## BiNi2Te3 [P-3m1]
r2SCAN+rVV10 results
net magnetic moment μ: 0.00 Bohr magnetons per atom

## Cu2S4TiZn [I-4]
DFT (r2SCAN) results
net magnetic moment μ: 0.00 Bohr magnetons per atom